First-principles data

melt-quenched amorphous InGaZnO4 (quench rate 3 K/ps), In atom (neighbours O at 2.15, 2.20, 2.27, 2.28, 2.32 and 2.42 Å; nearest metal Zn at 3.16 Å; 2.58 Å from the defect) at an O vacancy (charge +1; the missing O was bonded to 3 In and 1 Zn; nearest metals In at 2.1 Å, Zn at 2.2 Å, In at 2.6 Å, In at 3.1 Å and In at 3.3 Å) | DFT (r2SCAN) (remark: a learned potential made the glass; it may ionize in a larger cell; this form is never the stable one in HSE06) | s-channel spin population in the atom's projector augmented-wave sphere 0.017 electrons | p-electron spin moment of the atom within its PAW sphere 0.004 electrons | spin-up minus spin-down d occupation in the atom's PAW sphere 0.001 electrons